DFT results

Calculations on In2GaP3 (P3m1) with GGA-PBEsol yield a mean atomic volume of 23.6 Å³/atom. With GGA-PBEsol, we obtain for GeHfO3 (Pm-3m) (remark: doubtful) an E_f of -2.14 eV per atom. Calculations on MgCoO2 (Pmn21) with HSE06 hybrid DFT (remark: not the ground state) yield a maximum local spin moment of 2.518 μB. Calculations on Ba2SrZr3O9 (Cmmm) (at 5 gigapascals) with vdW-DF-cx yield a mean atomic volume of 14.2 Å³/atom. Calculations on BaSr2V2O6 (C2/m) with r2SCAN meta-GGA yield a magnetic moment per atom of 0.35 Bohr magnetons per atom. With GGA-PBE, we obtain for Ba3Ti2SnO9 (P4/mmm) (at 12 GPa) a volume strain εV of -6.479 %. Calculations on InGa3Sb4 (Pm) with GGA-PBE yield a lowest Γ-point phonon frequency excluding acoustic modes (imaginary reported as negative) of 30.81 cm⁻¹. Calculations on CoAg (Pm-3m) with GGA-PBE yield an E_f of 0.56 eV per atom.